{"formula": "Sr3Al2O5Te", "sg": "P213", "xc": "DFT (r2SCAN)", "ρ [g cm⁻³]": 4.10, "signed distance to the hull of all other phases (positive above) [meV atom⁻¹]": 50, "E_coh per atom [eV/atom]": 5.63}
{"formula": "cubic Ge₃N₄", "sg": "I4̄3d, #220", "xc": "DFT (PBEsol)", "minimum directional electron effective mass [m_0]": 0.22, "effective electron mass mn* in the direction of largest mass [m_0]": 0.22, "electron effective mass for density of states calculations [m_0]": 0.21, "energy separation to the next conduction band at the CBM [eV]": 1.21, "minimum energy separation to the next conduction band for states near the CBM [eV]": 1.09, "smallest principal effective mass of holes [m_0]": 1.84}
{"formula": "hexagonal GaAgCs₂F₆", "sg": "P6₃mc, #186", "xc": "hybrid DFT (HSE06)", "computed band-gap energy [eV]": 4.93}
{"formula": "rhombohedral BeK₄As₂", "sg": "R3̄m, #166", "xc": "r²SCAN+rVV10", "ρ [g cm⁻³]": 2.22, "signed distance to the hull of all other phases (positive above) [meV atom⁻¹]": -54, "E_coh per atom [eV/atom]": 2.51}
{"formula": "MgPd2Ga", "sg": "Fm-3m", "xc": "DFT (PBEsol)", "V/N [A^3/atom]": 14.7}
{"formula": "orthorhombic Lu₂SrS₄", "sg": "Pnma, #62", "xc": "DFT (r2SCAN)", "ρ [g cm⁻³]": 5.72, "signed distance to the hull of all other phases (positive above) [meV atom⁻¹]": -49, "E_coh per atom [eV/atom]": 5.60, "measured": "density 5.84 g/cm³ (CaFe2O4 type, X-ray density)"}
{"formula": "orthorhombic Bi₂GeO₅", "sg": "Cmc2₁, #36", "xc": "DFT (r2SCAN)", "hole effective mass in the heaviest direction [m_0]": 6.01, "energy separation to the next band at the valence band maximum [eV]": 0.49, "minimum energy separation to the next conduction band for states near the CBM [eV]": 1.10, "minimum energy spacing between the highest and second-highest valence bands near the band edge [eV]": 0.26}
{"formula": "monoclinic Sn₂SiSe₄", "sg": "Pc, #7", "xc": "DFT (r2SCAN)", "ΔEf [eV/atom]": -0.45}
{"formula": "HfSeS2", "sg": "Pm", "xc": "r²SCAN+D4", "minimum energy spacing between the highest and second-highest valence bands near the band edge [eV]": 0.02, "smallest principal effective mass of holes [m_0]": 0.33, "hole effective mass in the heaviest direction [m_0]": 6.21, "energy separation to the next band at the valence band maximum [eV]": 0.13, "average in-plane electron effective mass [m_0]": 0.26}
{"formula": "tetragonal Ga₂Pd₂Sr", "sg": "I4/mmm, #139", "xc": "r²SCAN, for the best-conducting or the mean polarisation", "remark": "above a zero of ε1 at 3.85 eV that is too damped to count", "lowest plasmon energy (best-conducting or mean polarization) [eV]": 12.35}
{"formula": "ThPd2Ge2", "sg": "I4/mmm", "xc": "isotropic Eliashberg theory in r²SCAN", "superconducting transition temperature from isotropic Eliashberg theory [K]": 0.7}
{"formula": "trigonal Zn₃LuK₂Ge₃", "sg": "P3m1, #156", "xc": "DFT (r2SCAN)", "magnetization M [Bohr magnetons per atom]": 0.00}